compound; space group; case; theory; density of states within about 0.4 eV of the Fermi level [states/eV per atom]; spin polarisation near the Fermi level [%]; largest spin moment on one atom [μB]
L10 NiPt; P4/mmm; Ru_Ni, substitution level 1/16; DFT (r2SCAN); 1.045; -52.41; 1.193